Simulation summary

LAK on r2SCAN geometries predicts that a Zn atom (bonded to 4 O; 3.24 Å from the defect) at an O vacancy (charge +2; the missing O was bonded to 2 In, 1 Ga and 1 Zn; nearest metals In at 2.3 Å, Zn at 2.4 Å, In at 2.4 Å, Ga at 2.7 Å and Zn at 3.2 Å) in amorphous InGaZnO4 (cooled at 3 K/ps) (remark: such values missed their lab check; a learned potential made the glass) has a nuclear quadrupole coupling constant C_Q of ⁶⁷Zn of 14.9 MHz.